{"compound": "Mo(110), with half a layer of O in threefold hollows (2×1)", "system": "surface Mo atom (bonded to 2 O and 10 Mo, and to O of the adsorbate; 1.1 Å below the adsorbate-free surface's top heavy atom) beside intact adsorbed MeOH, coverage 0.89 per nm²", "method": "r2SCAN ΔSCF on r2SCAN+rVV10 geometries", "Mo 3d5/2 core-level binding energy relative to EF (calibrated against one experimental peak) [eV]": 228.37, "Mo 3d5/2 BE shift from the substrate signal [eV]": 0.47, "Mo 3d5/2 CLS in the initial-state approximation, relative to the substrate peak [eV]": 0.54, "final-state contribution to the Mo 3d5/2 core-level shift relative to the substrate peak [eV]": -0.07}